## gaseous SiMeEt, name: ethyl(methyl)silicon
ωB97M-V//ωB97X-D3(BJ) results
change in cation energy upon geometry optimization from the neutral structure: -0.44 eV
E(anion, optimized) − E(anion, neutral geometry): -0.12 eV